First-principles data

Li<sub>2</sub>CuAs (space group No. 194) by rSCAN (remark: doubtful: it includes the strain energy of another functional's geometry) → heat of formation -0.58 eV atom⁻¹
MoVC2 (space group R-3m) by r2SCAN → heat of formation -0.26 eV atom⁻¹
Hf<sub>2</sub>NbC<sub>2</sub>N (space group No. 156) by PBE → heat of formation -1.08 eV atom⁻¹
WC-type tantalum carbide by PBEsol → heat of formation -0.24 eV atom⁻¹ [observed: TaC (Fm-3m): formation enthalpy -143.6 kJ/mol (298 K)]
chalcopyrite silver indium sulfide (space group No. 122) by PBEsol → heat of formation -0.43 eV atom⁻¹
RbKTe (space group No. 216) by rSCAN → heat of formation -1.17 eV atom⁻¹
TaWMoC2 (space group R3m) by PBEsol → heat of formation -0.17 eV atom⁻¹
Ta<sub>2</sub>CuAl<sub>5</sub> (space group No. 123) by r2SCAN → heat of formation -0.23 eV atom⁻¹
InGa2AlAs4 (space group I-42m) by PBEsol → heat of formation -0.30 eV atom⁻¹
NbMo5Pt2 (space group P-4m2) by PBE (remark: doubtful: it includes the strain energy of another functional's geometry) → heat of formation -0.16 eV atom⁻¹
TiMo (space group No. 221) by LDA → heat of formation -0.08 eV atom⁻¹
SnZnSe<sub>2</sub> (space group No. 115) by LDA → heat of formation -0.28 eV atom⁻¹